## amorphous SiO2 with 4.1 OH per nm², reaction [C2H3O2]* + Hf(MeCp)2Me2 → Me* + [C2H3O2]Hf(MeCp)2Me (Hf(MeCp)2Me2 = dimethylbis(methylcyclopentadienyl)hafnium) at a full inhibitor layer of acetic acid (bound by AcOH + OH* → C2H3O2* + H2O; 3.4 per nm²), 1.45 nm² cell
HSE06-D3(BJ)//r²SCAN+rVV10 results
remark: not checked against measurements; an unconfirmed saddle; one patch of a glass that a learned potential made; the slab has a lower form
TS energy relative to separated reactants: 0.59 eV
E$_{TS}$ − E$_{IS}$, with the adsorbed state as initial state (IS): 1.55 eV

## bare TiN(100) surface, reaction [C5H4N]* + Mo(PhEt)2 → [C5H4N]Mo(PhEt)* + PhEt (Mo(PhEt)2 = bis(ethylbenzene)molybdenum) at a full inhibitor layer of pyridine (bound by pyridine → C5H4N* + ½ H2; 4.5 per nm²), surface cell area 1.78 nm²
rev-vdW-DF2//r²SCAN+rVV10 results
remark: not checked against measurements; a structure isn't fully relaxed; from a constrained structure, not a true saddle
TS energy relative to separated reactants: 5.58 eV

## W(110) (clean surface), reaction HfCp(NMe2)3 → Hf(C5H5)(NMe2)2* + NMe2* (HfCp(NMe2)3 = (cyclopentadienyl)tris(dimethylamido)hafnium) at a full inhibitor layer of benzotriazole (bound by benzotriazole → C6H5N3*; 2.0 per nm²), surface cell area 1.48 nm²
rev-vdW-DF2//r²SCAN+rVV10 results
remark: not checked against measurements; an unconfirmed saddle
TS energy relative to separated reactants: 1.59 eV
E$_{TS}$ − E$_{IS}$, with the adsorbed state as initial state (IS): 2.63 eV
ΔE$_{TS}$, inhibited minus uninhibited surface, each at its best site: 3.97 eV

## silicon-rich hydrogenated amorphous silicon nitride (SiN:H) with 13% H (modelled as Si52N56H16), reaction Si-N + HF → Si-F + H-N of one molecule with one Si-N bond, lowest found in a search over such bonds
rev-vdW-DF2 on r²SCAN+rVV10 geometries results
remark: barely checked against measurements; the glass is a bond-switching model; probably about 0.2 eV too low, to judge by coupled cluster on molecules; the molecule may have easier ways to react; the attacked bond doesn't fully break
TS energy (relative to the isolated molecule and bare glass): -0.33 eV

## β-Si3N4(0001) with 6.0 OH and 6.0 NH per nm², reaction N-H* + MoOF4 → N-MoOF3* + HF, 1.50 nm² cell
optB88-vdW//r²SCAN+rVV10 results
remark: r2SCAN+rVV10 missed its lab check on barriers; a lower path may exist; the slab has a lower form
TS energy relative to separated reactants: 1.23 eV

## Mo(110), with half a layer of O in threefold hollows (2×1), reaction Hf(NMe2)4 → C8H23HfN4* + H* (by C-H scission, with the H going to the surface's O; Hf(NMe2)4 = tetrakis(dimethylamido)hafnium), 1.12 nm² cell
RPBE//r²SCAN+rVV10 results
remark: r2SCAN+rVV10 missed its lab check on barriers; crowded by its periodic images; other bonds change too
TS energy relative to separated reactants: 2.01 eV

## porous OSG low-k dielectric (SiCOH) with Si:CH3 = 3:2 (represented by Si$_{27}$C$_{18}$O$_{45}$H$_{54}$), reaction Si-O + HF → Si-F + H-O of one molecule with one Si-O bond, scission of a representative 1.62 Å bond, with 3 O and 1 C around the attacked silicon and 2 Si subtending 141° at the leaving oxygen
PBE0-D3(BJ) on r²SCAN+rVV10 geometries results
remark: barely checked against measurements; the glass is a bond-switching model; probably about 0.2 eV too low, to judge by coupled cluster on molecules
TS energy (relative to the isolated molecule and bare glass): 1.05 eV
reaction barrier measured from the molecule's most stable state beside the bond: 1.44 eV

## Cu(111) (clean surface), reaction SiH3(NiPr2) → C6H16NSi* + H* (by C-H scission; SiH3(NiPr2) = (diisopropylamino)silane) at a full inhibitor layer of aniline (bound by aniline → C6H6N* + ½ H2; 5.4 per nm²), less one molecule per cell,, surface cell area 1.48 nm²
rev-vdW-DF2//r²SCAN+rVV10 results
remark: not checked against measurements
TS energy relative to separated reactants: 2.48 eV
E$_{TS}$ − E$_{IS}$, with the adsorbed state as initial state (IS): 2.86 eV
ΔE$_{TS}$, inhibited minus uninhibited surface, each at its best site: 2.14 eV
reaction energy to the adsorbed products, relative to the separated reactants: 2.19 eV

## disordered RuO2 layer on Ru(0001), with 3.8 OH per nm² (a model of ruthenium's native oxide), reaction O-[C4H12NSi]* + MoCl5 → O-MoCl4* + [C4H12NSi]Cl* at a full inhibitor layer of bis(dimethylamino)dimethylsilane (bound by SiMe2(NMe2)2 + H* → SiC4H12N* + C2H7N; 1.9 per nm²), less one molecule per cell,, 1.57 nm² cell
rev-vdW-DF2//r²SCAN+rVV10 results
remark: not checked against measurements; a lower path may exist; from a constrained structure, not a true saddle; its electronic state is in doubt; one patch of a glass that a learned potential made
TS energy relative to separated reactants: 2.36 eV
E$_{TS}$ − E$_{IS}$, with the adsorbed state as initial state (IS): 5.06 eV

## OH-terminated a-WO$_3$ (4.1 OH/nm²) as a model for tungsten native oxide, reaction O-H* + Ru(EtCp)2 → O-Ru(EtCp)* + EtCpH (Ru(EtCp)2 = bis(ethylcyclopentadienyl)ruthenium) at a full inhibitor layer of butylphosphonic acid (bound by BuPO3H2 + OH* → PC4H10O3* + H2O; 1.4 per nm²), surface cell area 1.46 nm²
r²SCAN+rVV10 results
remark: not checked against measurements; from a constrained structure, not a true saddle; one patch of a glass that a learned potential made
TS energy relative to separated reactants: 0.22 eV
ΔE$_{TS}$, inhibited minus uninhibited surface, each at its best site: 0.34 eV

## AlN in the amorphous state, reaction Al-N + H2 → Al-H + H-N of one molecule with one Al-N bond, one representative scissile bond (1.9 Å), attacked Al centre bound to 4 N, leaving-group N bound to 4 Al at 112°, 116° and 121° to the scissile bond
r²SCAN+rVV10 results
remark: barely checked against measurements; a learned potential made the glass; probably about 0.2 eV too low, to judge by coupled cluster on molecules; the search is unsure in glasses with a metal; the attacked bond doesn't fully break
TS energy (relative to the isolated molecule and bare glass): 2.36 eV
reaction barrier measured from the molecule's most stable state beside the bond: 1.18 eV

## BPSG with an atomic ratio B:P:Si = 3:2:14 (modeled as Si$_{28}$B$_6$P$_4$O$_{75}$), reaction P=O + H2O → P(OH)-OH of one molecule with one P=O bond, at one 1.45 Å bond picked as typical, with the attacked P bonded to O at 1.45, O at 1.57, O at 1.57 and O at 1.58 Å, and the double bond's O to P at 1.45 Å, the 1st of 2 such
PBE0-D3(BJ) on r²SCAN+rVV10 geometries results
remark: barely checked against measurements; the glass is a bond-switching model; probably about 0.2 eV too low, to judge by coupled cluster on molecules
TS energy (relative to the isolated molecule and bare glass): 1.03 eV